DFT results

Calculations on Cl_i migration in TiSi2 (Fddd) (at rest Cl takes a site of Si and pushes that atom out, with a the shortest axis and c the longest) with RPBE on rescaled r²SCAN geometries (remark: not checked against measurements; by separate channels that join only at a higher energy) yield a migration barrier for diffusion within the (010) plane (without zero-point energy) of 1.02 eV and a migration barrier for diffusion within the (010) plane (with zero-point energy from r2SCAN) of 1.02 eV.